Computed values

Compound & Symmetry & Theory & Result \\
\hline
La3Au4Sn2 & C2/m & r2SCAN & Fermi-level DOS including spin-orbit effects 0.28 per eV per atom \\
AuAsTe & Cm, No. 8 & r2SCAN+rVV10 & Fermi-level DOS including spin-orbit effects 0.32 per eV per atom \\
Ir$_{2}$FeSi & Cmcm, No. 63 & r2SCAN & Fermi-level DOS including spin-orbit effects 0.46 per eV per atom; binding energy per atom relative to free atoms (SOC included) 5.88 eV per atom \\
Sc$_{2}$Pt$_{2}$Au & P4/mbm, No. 127 & r2SCAN & Fermi-level DOS including spin-orbit effects 0.65 per eV per atom \\